When Sc5Zn4Al in P4/mmm is calculated with r2SCAN meta-GGA, the Sc–Zn nearest-neighbor distance is 2.87 Å and the Sc–Al nearest-neighbor distance is 2.94 Å.

We ran r2SCAN+rVV10 on Bi4GeSe7 in No. 164 and found that its Ge–Se nearest-neighbor distance is 2.84 Å and its Bi–Se nearest-neighbor distance is 2.85 Å.

When Ni2PtGe in Cmcm is calculated with r2SCAN meta-GGA, the Ni–Ge nearest-neighbor distance is 2.35 Å and the Pt–Ge nearest-neighbor distance is 2.47 Å.

We ran r2SCAN meta-GGA on Ca2CuSi in Amm2 and found that its Cu–Si nearest-neighbor distance is 2.32 Å, its Ca–Cu nearest-neighbor distance is 2.95 Å and its Ca–Si nearest-neighbor distance is 2.97 Å.